First-principles data

When a manganese-on-nickel substitution (site 3 of 4) in rhombohedral Ca<sub>3</sub>Ni<sub>8</sub>In (space group R3m) (4.17% Mn doping) is calculated with DFT (PBEsol), the electronic DOS in a window of about ±0.4 eV centered on the Fermi energy is 0.833 states/eV per atom, the spin polarization around the Fermi energy is -3.46 %, the total spin moment per cell is 4.052 μB and the highest spin magnetic moment among all atomic sites is 3.127 μB.
When tetragonal V<sub>3</sub>W<sub>2</sub>Al (space group P4/mmm) is calculated with HSE06 hybrid DFT (remark: doubtful: it includes the strain energy of another functional's geometry), the heat of formation is -0.2 eV/atom.
When a selenium-on-nickel substitution in cubic Ni<sub>2</sub>GeO<sub>4</sub> (nickel germanate) (space group Fd-3m) (12.5% Se doping) is calculated with r2SCAN meta-GGA, the average nearest-neighbor distance at the 6-coordinate dopant site is 2.282 angstrom and the per-atom volume change ΔV/V<sub>0</sub> is 4.994 %.
We ran DFT (PBEsol) on a slab cut parallel to the (100) plane of YPdBC (~9 Å thick, indexed on the ordered crystal's axes) and found that its WF is 3.8 eV.
We ran PET-OMat-S (machine-learned potential) on Pu2RuOsB8 (space group Amm2) (remark: not the ground state) and found that its v<sub>t</sub> (polycrystal) is 3.853 km s⁻¹ and its Debye temperature derived from elastic moduli is 582.7 K.
We ran DFT (PBEsol) on orthorhombic CuGe<sub>2</sub>As<sub>3</sub> (space group Imm2) and found that its heat of formation is 0.0 eV/atom.
When the (110) face of cubic YAgCuIn (space group F-43m) (7.1 Å thick layer) is calculated with WC (remark: doubtful: it includes the strain energy of another functional's geometry), the surface energy γ is 1.4 J m-2.
When the (001) face of orthorhombic CaLaSi<sub>2</sub> (space group Cmcm) (9.8 Å thick layer) is calculated with DFT (PBEsol), the WF is 3.9 eV.
When a neutral calcium antisite on the platinum site (13-fold site) in monoclinic Ba<sub>2</sub>CaPt<sub>7</sub>B<sub>2</sub> (space group C2/m) (supercell size: 36 atoms) is calculated with r2SCAN meta-GGA, the greatest distance moved by any host atom is 0.207 angstrom.
We ran HSE06 hybrid DFT on In9SnBi2 (space group P4/mmm) and found that its electronic DOS in a window of about ±0.4 eV centered on the Fermi energy is 0.474 states/eV per atom.
When the (010) face of monoclinic LiAs (lithium monoarsenide) (space group P2<sub>1</sub>/c) (10.5 Å thick layer) is calculated with DFT-LDA, the WF is 4.4 eV.
We ran HSE06 hybrid DFT on orthorhombic Ti<sub>3</sub>CoRu<sub>2</sub>Si<sub>3</sub> (space group Amm2) (remark: doubtful: it includes the strain energy of another functional's geometry) and found that its mixing energy relative to TiCoSi and TiRuSi in the P-62m structure is 6.031 meV/atom.
We ran PET-OMat-S (machine-learned potential) on cubic Mn<sub>5</sub>Ge<sub>3</sub> (space group Im-3m) and found that its atomic volume is 12 A^3/atom.
We ran r2SCAN+D3(BJ) on a neutral palladium-site vacancy (next to 9 Pd and 3 Ti) in triclinic Ti<sub>2</sub>Pd<sub>5</sub> (space group P-1) (Pd-rich case, periodic cell with 28 atoms) (remark: doubtful: it includes the strain energy of another functional's geometry) and found that its defect formation energy is 2.0 eV.
When a sodium-on-silver substitution in orthorhombic AgNO<sub>3</sub> (silver(I) nitrate) (space group P2<sub>1</sub>2<sub>1</sub>2) (substitution level 1/8) is calculated with HSE06 hybrid DFT, the theoretical maximum bandgap in the neighbourhood of the Fermi energy is 3.926 eV and the theoretical occupied-unoccupied gap is 3.926 eV.
We ran r2SCAN meta-GGA on tetragonal HfZr<sub>2</sub>Cu (space group P4/mmm) and found that its a is 3.168 angstrom and its c-axis length is 7.967 angstrom.
When a beryllium-on-indium substitution (site 2 of 2) in bixbyite indium(III) oxide (substitution level 1/16) is calculated with r2SCAN+D3(BJ)-ATM (remark: doubtful: it includes the strain energy of another functional's geometry), the substitutional energy is 1.8 eV.
We ran MS-PBEl on a neutral zirconium-site vacancy in tetragonal ZrPd<sub>2</sub>Si<sub>2</sub> (space group I4/mmm) (supercell size: 25 atoms) and found that its electronic DOS in a window of about ±0.4 eV centered on the Fermi energy is 0.546 states/eV per atom.
When triclinic Ta<sub>4</sub>AgAu (space group P1) is calculated with rMS-RPBEl, the electronic DOS in a window of about ±0.4 eV centered on the Fermi energy is 0.798 states/eV per atom.
When trigonal Ta<sub>4</sub>Nb<sub>5</sub> (space group P-3m1) is calculated with DFT (PBEsol), the atomic volume is 18 A^3/atom.
When a selenium-on-sulfur substitution (next to 4 Zn) in trigonal MgZn<sub>5</sub>S<sub>3</sub>Te<sub>3</sub> (space group P3m1) (substitution level 1/9) is calculated with PET-OMAD-S+D3(BJ) (machine-learned potential), the substitutional energy is 0.3 eV.
We ran optPBE-vdW on the (010) surface of LiLa2SbO6 (space group P21/c) (8.6 Å film) and found that its E<sub>vac</sub> − E<sub>VBM</sub> is 5.8 eV.
We ran DFT (PBEsol) on the (010) face of orthorhombic Ba<sub>2</sub>ZnAl<sub>2</sub> (space group Immm) (6.8 Å thick layer) (remark: doubtful) and found that its electronic DOS in a window of about ±0.2 eV centered on the Fermi energy is 0.882 states/eV per atom.
We ran optB86b-vdW on monoclinic Zr<sub>4</sub>Pt<sub>2</sub>NiPd (space group Pm) (remark: doubtful: it includes the strain energy of another functional's geometry) and found that its heat of formation is -0.8 eV/atom.